Computed values

hexagonal rhenium in P63/mmc, freestanding (10-11) thin film (t = 1.05 nm), slab of 10 atomic layers cleaved to leave Re 0.35 Å above the underlying plane on each face | PBEsol on rescaled r2SCAN geometries (remark: this method missed its lab check on elements' work functions) | work function Φ: 5.06 eV
Pt2Si in I4/mmm, free-standing 1.22 nm thick (112) film, 6 atomic layers | PBEsol on rescaled r2SCAN geometries (remark: this method missed its lab check on elements' work functions) | work function Φ: 5.33 eV
hexagonal titanium in P63/mmc, freestanding 0.47-nm-diameter nanowire oriented along the [2-1-10] direction, periodic cell containing 3 atoms | RPBE on rescaled r2SCAN geometries (remark: this method missed its lab check on elements' work functions) | work function Φ: 3.50 eV
NbN (100) surface, bare before adsorption, with 5.2 × 10¹⁴ H atoms/cm² adsorbed, 0.78 nm² surface cell | rev-vdW-DF2//r2SCAN+rVV10 (remark: a rebuilt layer, which a real surface needn't reach) | WF: 3.75 eV | ΔΦ relative to the unmodified surface: 0.19 eV
orthorhombic platinum silicide in Pnma, freestanding 0.98-nm-diameter nanowire oriented along the [100] direction, 28 atoms per unit cell, composition Pt14Si14 | RPBE on rescaled r2SCAN geometries (remark: this method missed its lab check on elements' work functions; partly reconstructed from the ideal cut) | work function Φ: 4.69 eV
cubic gold in Fm-3m, freestanding (111) thin film (t = 0.71 nm), 3-atomic-layer slab, ordered O adsorption on the top side at a coverage of 6.8 × 10¹⁴ atoms/cm² | PBEsol on rescaled r2SCAN geometries (remark: this method missed its lab check on elements' work functions; partly reconstructed from the ideal cut) | (Φ_top + Φ_bottom)/2: 5.74 eV
cubic OsAl in Pm-3m, freestanding (111) thin film (t = 1.12 nm), atomic layers: 13, termination: Al on both faces | r²SCAN (remark: this method missed its lab check on elements' work functions) | work function Φ: 4.84 eV